Computed values

formula  symmetry  theory  cell volume per atom [Å³/atom]
TiNiIrSn  I-4m2  r²SCAN+rVV10  15.0